Computed values

Crystal & System & Method & Remark & N(E$_F$) in cation plane 1 [per eV per cation] & N(E$_F$) in cation plane 2 [per eV per cation] & N(E$_F$) in cation plane 3 [per eV per cation] & N(E$_F$) in cation plane 4 [per eV per cation] & N(E$_F$) in cation plane 5 [per eV per cation] & N(E$_F$) in cation plane 6 [per eV per cation] \\
\hline
short-circuited Pt(111)/Hf$_{0.5}$Zr$_{0.5}$O$_2$(111)/Pt(111) capacitor with the film in the ferroelectric Pca2_1 phase & 6 cation planes thick, ordered alloy, fcc Pt strained to fit the film, abrupt single-domain model, polarization counted from cubic fluorite, polarized from bottom to top, with one O vacancy just under cation plane 3 from the bottom (by its place in the cubic fluorite), on a site that is threefold in the bulk, one per 45 Å², neutral cell, planes counted from the interface that the polarization points away from & r2SCAN+rVV10 & not checked against measurements; an electrode reconstructed; the defect may be spread over several sites & 0.046 & 0.0029 & 0.00013 & 0.00013 & 0.0025 & 0.042 \\
metal-ferroelectric-metal stack of (001)-oriented P4mm KNbO$_3$ and V(001) electrodes at zero bias & 17 cation planes thick, ending in KO, bcc V strained to fit the film, started as one domain, polarity named as it started, planes counted from the interface that the polarization points away from & r2SCAN+rVV10 & not checked against measurements; the electrode is strained by up to 5.8%; the film split into two opposed domains, so its polarization and field are only means & 0.029 & 0.50 & 0.0053 & 0.32 & 0.0047 & 0.41 \\
shorted metal-ferroelectric-metal structure of Pca2_1 ZrO$_2$(111) with Ru(0001) as top and bottom electrodes & 6 cation planes thick, hcp Ru strained to fit the film, abrupt single-domain model, polarization counted from cubic fluorite, with 1/2 O removed for each outermost cation at its top interface, polarized away from the top interface, planes counted from the interface that the polarization points away from & r2SCAN+rVV10 & not checked against measurements & 0.15 & 0.0073 & 0.00041 & 0.00037 & 0.0061 & 0.13 \\
wurtzite Ga$_{0.67}$Sc$_{0.33}$N(0001) film sandwiched between Ru-terminated RuAl(001) electrodes under short-circuit conditions & 8 cation planes thick, ordered alloy with zigzag chains of the rarer cation, CsCl-type RuAl strained to fit the film, single domain, planes counted from the interface that the polarization points away from & r2SCAN+rVV10 & not checked against measurements; an interface reacted & 0.064 & 0.0053 & 0.00071 & 0.00022 & 0.00069 & 0.0058 \\
Rh(111)/w-Ga$_{0.67}$Sc$_{0.33}$N(0001)/Rh(111) capacitor in short circuit & 8-cation-layer monodomain film, minority cations ordered in zigzag chains, sharp interfaces, fcc Rh electrodes strained to the film lattice, layer index increasing in the direction of the polarization & r2SCAN+rVV10 & not checked against measurements & 0.057 & 0.0051 & 0.00074 & 0.00015 & 0.00038 & 0.0023 \\
Ta(111)/w-Al$_{0.86}$B$_{0.14}$N(0001)/Ta(111) capacitor in short circuit & 8 cation planes thick, ordered alloy with zigzag chains of the rarer cation, bcc Ta strained to fit the film, single domain, planes counted from the interface that the polarization points away from & r2SCAN+rVV10 & not checked against measurements; an electrode reconstructed; an interface reacted & 0.011 & 0.00096 & 0.00011 & 1.8e-05 & 6.9e-05 & 0.00052 \\
a shorted capacitor of tetragonal (P4mm) BaTiO3 (001) between O-ended IrO2(110) electrodes & 11 cation planes thick, ending in TiO2, rutile IrO2 strained to fit the film, abrupt single-domain model, polarity named as it started, planes counted from the interface that the polarization points away from & r2SCAN+rVV10 & not checked against measurements; the film didn't stay uniform, so its phase and any polarization are only the starting ones & 0.038 & 0.00079 & 0.00054 & 1.2e-05 & 3.2e-05 & 5.1e-07 \\
shorted capacitor of wurtzite AlN (0001) on Pt(111) and under Ti-ended TiN(111) & 8 cation planes thick, fcc Pt and rock-salt TiN strained to fit the film, abrupt single-domain model, polarized away from the top interface, planes counted from the interface that the polarization points away from & r2SCAN+rVV10 & not checked against measurements & 0.016 & 0.00091 & 0.00013 & 1.9e-05 & 4e-05 & 0.00035 \\
Mo(110)/w-Al$_{0.67}$Sc$_{0.33}$N(0001)/Mo(110) capacitor in short circuit & 8 cation planes thick, ordered alloy with zigzag chains of the rarer cation, at +2% biaxial strain, bcc Mo strained to fit the film, abrupt single-domain model, planes counted from the interface that the polarization points away from & r2SCAN+rVV10 & not checked against measurements; the electrode is strained by up to 5.7% & 0.046 & 0.0059 & 0.00085 & 0.00016 & 0.00035 & 0.0018 \\
shorted metal-ferroelectric-metal structure of Pca2_1 Hf$_{0.5}$Zr$_{0.5}$O$_2$(001) with Mo(110) as top and bottom electrodes & 8-cation-plane ordered-alloy film, bcc Mo electrodes strained to the film's in-plane lattice, abrupt monodomain model, P referenced to cubic fluorite, P pointing up (bottom to top), one H interstitial between cation planes 3 and 4 counted from the bottom, 1 per 79 Å², charge-neutral supercell, layers numbered from the interface P points away from & r2SCAN+rVV10 & not checked against measurements & 0.11 & 0.0075 & 0.00044 & 3.6e-05 & 5.9e-05 & 0.00071 \\
wurtzite ZnO(0001) film sandwiched between C-terminated TiC(111) electrodes under short-circuit conditions & monodomain film of 8 cation layers, rocksalt TiC electrodes strained to the film lattice, sharp interfaces, layer index increasing along P & r2SCAN+rVV10 & not checked against measurements; the electrode is strained by up to 5.7%; an electrode reconstructed & 0.0073 & 0.00087 & 0.00036 & 0.00027 & 0.00026 & 0.00023 \\
wurtzite-phase Ga$_{0.67}$Sc$_{0.33}$N (0001) layer between two grounded Zr-terminated ZrB$_2$ (0001) contacts & 8 cation planes thick, ordered alloy with zigzag chains of the rarer cation, AlB2-type ZrB2 strained to fit the film, single domain, planes counted from the interface that the polarization points away from & r2SCAN+rVV10 & not checked against measurements; an interface reacted & 0.089 & 0.0078 & 0.0020 & 0.00053 & 0.0017 & 0.013 \\
a shorted capacitor of wurtzite Zn0.67Mg0.33O (0001) between Zr-ended ZrB2(0001) electrodes & 8 cation planes thick, ordered alloy with zigzag chains of the rarer cation, AlB2-type ZrB2 strained to fit the film, single domain, planes counted from the interface that the polarization points away from & r2SCAN+rVV10 & not checked against measurements; an interface reacted & 0.016 & 0.019 & 0.014 & 0.0081 & 0.0035 & 0.0017 \\
V(110)/w-Al$_{0.75}$Sc$_{0.25}$N(0001)/V(110) capacitor in short circuit & 8 cation planes thick, ordered alloy with zigzag chains of the rarer cation, bcc V strained to fit the film, single domain, planes counted from the interface that the polarization points away from & r2SCAN+rVV10 & not checked against measurements; the electrode is strained by up to 5.3%; an interface reacted & 0.053 & 0.0041 & 0.00056 & 9.7e-05 & 0.00026 & 0.0027 \\
a shorted capacitor of polar (Pca21) HfO2 (001) between Ti-ended TiB2(0001) electrodes & 8 cation planes thick, AlB2-type TiB2 strained to fit the film, abrupt single-domain model, polarization counted from cubic fluorite, planes counted from the interface that the polarization points away from & r2SCAN+rVV10 & not checked against measurements & 0.13 & 0.0085 & 0.00062 & 0.00019 & 0.00083 & 0.013 \\